Simulation summary

With r2SCAN meta-GGA, we obtain for rhombohedral TaInS2 [R-3m] a volume of 21.6 A^3/atom.
Calculations on rhombohedral Gd2CCl [R-3m] with r2SCAN meta-GGA (remark: the magnetic order is undecided) yield a site magnetic moment (max.) of 7.02 μ_B, a μ_0M_s of 2.10 T, a magnitude of the spin polarization at the Fermi level of 15 % and a FM stabilisation energy against the most favourable competing order of 2 meV per magnetic atom.
Calculations on CaIr3P2 [Imma] with r2SCAN meta-GGA yield a formation energy from the elements of -0.72 eV/atom.
Calculations on tetragonal beryllium telluride (BeTe) [P42/mnm] with HSE06 hybrid DFT yield a formation energy from the elements of -0.43 eV/atom.
With r2SCAN, we obtain for ⅔ N + ⅓ H on diamond (111) at −2% strain a depth of the valence band maximum below the vacuum level of 5.43 eV and a surface electron affinity of 1.04 eV.
With r2SCAN meta-GGA, we obtain for Th(HPO3)2 [P-3m1] a r2SCAN-calculated ε_inf of 2.83.
With HSE06 hybrid DFT, we obtain for orthorhombic MoZn3N4 [Pmn21] a calculated E_gap of 3.29 eV.
Calculations on KInClF3 [Cmcm] with r2SCAN+rVV10 yield an energy separation between the highest and second-highest valence bands at the VBM k-point of 0.01 eV, a minimum CB to CB+1 separation ΔE_min around the CBM of 1.51 eV, a minimum splitting between the top two valence bands near the VBM of 0.00 eV, an energy of the lowest opposite-spin conduction state above the conduction band minimum of 0.00 eV and a magnitude of the exchange splitting of the valence band edge of 0.00 eV.
With r2SCAN meta-GGA, we obtain for the (041) surface of ZrBi [Cmcm] an E_vac − EF of 4.15 eV.
With DD-r2SCANH with spin-orbit coupling, we obtain for TlPb2Cl7 [C2/m] a calculated E_gap of 3.42 eV.
Calculations on cubic hafnium(IV) nitride(211) [I-43d] with r2SCAN meta-GGA (remark: may be polar) yield a surface energy σ of 2.21 J m-2.
With HSE06+D3, we obtain for CuAlSiSe4 [P222] a calculated minimum direct energy gap of 1.99 eV, a density of 4.74 g/cm^3 and an energy above the convex hull of competing phases of 24 meV per atom. In the lab, CuAlSiSe4 (tetragonal) shows a density of 4.23 g/cm³.
With r2SCAN+rVV10, we obtain for the (001) surface of CsRh2Sb2 [I4/mmm] a surface energy σ of 0.43 J m-2.
With HSE06, with the vacuum from r2SCAN+rVV10, we obtain for the (100) surface of CaCrO4 [I41/amd] a HSE06 E_vac − E_VBM at the most stable surface of 8.59 eV and a HSE06 electron affinity of 4.91 eV.
With r2SCAN+rVV10, we obtain for trigonal Sr2SCl2 [P-3m1] a formation energy from the elements of -2.70 eV/atom.
Calculations on monoclinic Ga15AlO32H16 [Pm] with r2SCAN meta-GGA yield a shallow-donor binding energy in the hydrogenic effective-mass approximation of 57.08 meV, an orbit radius of a donor electron in the hydrogenic model of 12.7 Å and a static dielectric constant for point-charge screening of 9.9.
Calculations on HfO2: the (−111) surface of monoclinic HfO2 with 1 N, 1 O and 2 H added, structure 0789c1 with PBEsol yield an energy relative to the initial configuration of 0.44 eV.
Calculations on rhombohedral MoWB6 [R3m] with r2SCAN meta-GGA yield a magnetization M of 0.00 μ_B/atom.
Calculations on the (021) surface of CaAuPb [Pmmn] with r2SCAN meta-GGA yield an E_vac − EF of 3.28 eV.
With band alignment in G0W0 (on r2SCAN's bands), we obtain for monoclinic BiTlCl6(001) [C2] a G0W0 ionization potential of 8.88 eV and an E_vac − E_CBM (G0W0, most stable face) of 5.25 eV.
With DFT (PBE), we obtain for KNi2Si2 [I4/mmm] a density of 3.63 g/cm^3, an energy above the convex hull of competing phases of 224 meV per atom, a cohesive energy (E_coh) of 4.08 eV/atom and an electronic density of states at the Fermi level N(EF) of 0.49 per eV per atom.
Calculations on BH2 [I41] with r2SCAN+rVV10 yield a volume of 7.1 A^3/atom.
With r2SCAN+D4, we obtain for orthorhombic germanium monosulfide (GeS) [Cmc21] a density of 4.02 g/cm^3. In the lab, GeS (amorphous) shows a density of 3.31 g/cm³ (red-brown form, specific gravity).
With r2SCAN meta-GGA, we obtain for the (10-12) surface of AlTaN2 [P63/mmc] an E_vac − EF of 4.49 eV.